PET-OMat-S (machine-learned potential) predicts that In5Al3P2Sb6 in Pm has a K0 of 45 GPa.
optB88-vdW predicts that the (10-10) surface of Ta2ZrN3 in P-62m (4.6 Å film) has a density of states within about 0.2 eV of the Fermi energy of 0.525 states/eV per atom.
WC gives the CdHgTe2(11-20) surface in R3m (4.6 Å film) (remark: doubtful: it includes the strain energy of another functional's geometry) a surface energy γ of 0.25 J/m2.
HSEsol predicts that rhombohedral CoLaO3 (remark: doubtful) has a largest local spin magnetic moment μ_spin of 1.999 μB.
r2SCAN meta-GGA predicts that Pb2HfZrO6 in Imm2 has an average nearest-neighbor distance around Hf (CN = 6) of 2.080 Å.
DFT (PBEsol) gives Bi at the Se position in pyrite-type OsSe2 (1 in 16) a lattice parameter a of 5.995 Å, a doped-site bond distance d_avg, averaged over the 4 nearest neighbours of 2.624 Å and an atomic volume change ΔΩ/Ω0 of 2.624 %.
DFT (PBEsol) predicts that the SSe2Zn3(100) surface in Cmc2_1 (17.6 Å film) has a computed band gap of 1.89 eV.
PBE+D3(BJ) gives a neutral Ta-site vacancy in MoS2Se2Ta in P3m1 (24-atom cell) (remark: doubtful) a density of states within about 0.4 eV of the Fermi energy of 0.250 states/eV per atom.
PBE0+D3(BJ)-ATM gives a slab model of the (110) surface of ClCs (about 14 Å thick, with F for the outermost Cl) a computed minimum direct band gap of 5.241 eV.
DFT (PBEsol) predicts that the (010) surface of MoSi2C3 in Imm2 (14.4 Å film) has a density of states within about 0.2 eV of the Fermi energy of 0.389 states/eV per atom.
DFT (PBEsol) predicts that the CaF2-type CoSi2(111) surface (9.2 Å film) has a mean distance to the closest neighbouring atom of 2.285 Å, a film thickness (nucleus to nucleus) of 7.508 Å and a minimum atomic pair distance r_min of 2.266 Å.
PET-OMAD-S (machine-learned potential) predicts that GaInSb2 in P3m1 has a second-order elastic constant C44 of 18.55 GPa, a polycrystalline Poisson's ratio ν (Hill average) of 0.293, a theoretical Vickers hardness (Hv, empirical model) of 3.163 GPa, an aggregate compressional wave velocity VP of 3.566 km s⁻¹, a shear sound speed (polycrystalline) of 1.928 km s⁻¹ and a Debye temperature from elastic constants of 202.8 K.